Simulation summary

r2SCAN shifted to the HSE06 gap predicts that Cs2TlZn2F7 (space group I4/mmm) has a direct absorption edge (α = 1 μm⁻¹) of 5.92 eV, a computed absorption onset energy minus bandgap of 0.36 eV, a direct absorption edge (α = 10 μm⁻¹) of 5.95 eV, an absorption coefficient at 589 nm from direct transitions of 0.00 per μm and a theoretical maximum power conversion efficiency of a 0.5 μm thick solar cell from direct absorption of 0.0 %. r2SCAN+rVV10 shifted to the HSE06 gap gives the cesium lanthanum terbium selenide Cs3La2TbSe6 (space group #12) (remark: 4f levels left out) a direct absorption edge (α = 1 μm⁻¹) of 3.20 eV, a computed absorption onset energy minus bandgap of 0.41 eV, a direct absorption edge (α = 10 μm⁻¹) of 3.34 eV, an absorption coefficient at 589 nm from direct transitions of 0.00 per μm and a theoretical maximum power conversion efficiency of a 0.5 μm thick solar cell from direct absorption of 2.5 %.